{"formula": "InGaZnO4 (amorphous)", "case": "O atom (bonded to 2 Ga and 1 Zn; 2.65 Å from the defect) at interstitial H (charge -1; as H on metal; nearest metals Zn at 1.7 Å, Zn at 1.8 Å, Ga at 3.0 Å, Ga at 3.0 Å and Zn at 3.2 Å)", "xc": "r²SCAN", "remark": "such values missed their lab check; a learned potential made the glass; usually not the lowest form at this charge", "¹⁷O NMR quadrupolar coupling parameter C_Q [MHz]": 4.85, "asymmetry parameter η of the electric field gradient tensor": 0.72}